DFT results

With r²SCAN, we obtain for orthorhombic K₂SO₄ a b-axis hole mass mh,b of 7.1 m₀, a mh* along a of 7.5 m₀ and a hole mass parallel to the c-axis of 12 m₀.

With r²SCAN, we obtain for Sr2CaAg4Zn3 [P-4m2] an average net Bader charge per Sr atom of 1.39 e, an average net Bader charge per Ca atom of 1.31 e, an average net Bader charge per Ag atom of -0.82 e and an average net Bader charge per Zn atom of -0.27 e.